Simulation summary

A substitutional Sb impurity at the S site (Sb$_\text{S}$) (site 2 of 3) in a sheet of Sn$_{2}$S$_{3}$Te (sublattice concentration 1/18) was studied in HSE06 (remark: doubtful), where its work function equals 5.8 eV.

Within r2SCAN+SOC, an AgPdSc(001) slab (#63) (10.7 Å thick film) is found to have a work function of 3.9 eV.

a NbScSi(001) slab (#129) (14.6 Å thick film) was studied in r2SCAN, where its work function equals 2.7 eV.

The (100) surface of Hf3CoGe2 (Pnma) (5.3 Å film) was studied in optB88-vdW, where its work function equals 4.0 eV.

Within optB88-vdW, a substitutional Sb impurity at the Se site (Sb$_\text{Se}$) (site 5 of 6) in a sheet of Pt$_{2}$SSe$_{3}$ (5.56% Sb-doped) (remark: doubtful) is found to have a work function of 5.9 eV.

a Ca$_{5}$Sr$_{3}$(11$\bar{2}$0) slab (#166) (10.0 Å thick film) was studied in HSE06, where its work function equals 2.7 eV.

an Al$_{5}$NiCo$_{2}$(100) slab (#107) (9.9 Å thick film) was studied in r2SCAN, where its work function equals 4.6 eV.

The (11-20) surface of TiNb2Ru3 (P-3m1) (4.4 Å film) was studied in HSE12, where its work function equals 4.4 eV.

a RhMoP(010) slab (#62) (5.8 Å thick film) was studied in r2SCAN, where its work function equals 4.8 eV.

a GaCo$_{2}$Ir(110) slab (#216) (4.1 Å thick film) was studied in HSE12s, where its work function equals 4.5 eV.

Within HISS+SOC, a (110)-oriented film of CuAu$_{2}$Ta (t ≈ 8 Å, outermost Au atoms replaced with Pd) is found to have a work function of 4.3 eV.

Within HSE06, the (10-10) surface of InBiO2 (P63/mmc) (8.7 Å film) (remark: doubtful: the k-mesh, or the interpolation on it, may be too coarse) is found to have a work function of 4.2 eV.

a L12-ordered Cu$_{3}$Ag(111) slab (8.6 Å thick film) was studied in TM, where its work function equals 4.8 eV.

Within HSEsol, a SnLaO(100) slab (#129) (8.1 Å thick film) is found to have a work function of 2.0 eV.

A (10$\bar{1}$0)-oriented film of Al$_{3}$CuNi$_{2}$Y$_{3}$ (thickness ≈ 12 Å, indices referred to the ordered cell) was studied in LDA, where its work function equals 3.3 eV.

a Sc$_{2}$MgN(10$\bar{1}$0) slab (#194) (11.1 Å thick film) was studied in HSE06, where its work function equals 3.0 eV.

The (110) surface of Y5IrZn4 (P4/mmm) (7.4 Å film) was studied in r2SCAN+SOC, where its work function equals 3.6 eV.

a PtSrGe(001) slab (#198) (9.9 Å thick film) was studied in MS1, where its work function equals 3.2 eV.

an AgMgBa(100) slab (#139) (7.1 Å thick film) was studied in LDA, where its work function equals 3.0 eV.

A (001)-oriented film of TiErGe (t ≈ 8 Å, outermost Er atoms replaced with Y) was studied in PBEsol, where its work function equals 2.8 eV.

a Pd$_{5}$Se$_{4}$(001) slab (#14) (10.8 Å thick film) was studied in vdW-DF2, where its work function equals 5.5 eV.

Within GAM, a CuPdBa$_{2}$P$_{2}$(11$\bar{2}$0) slab (#187) (6.2 Å thick film) is found to have a work function of 2.9 eV.

an Ir$_{3}$VCa$_{2}$(10$\bar{1}$0) slab (#194) (9.5 Å thick film) was studied in r2SCAN, where its work function equals 3.0 eV.

The (010) surface of SrPd2Al (Pmmn) (10.3 Å film) was studied in LDA, where its work function equals 3.7 eV.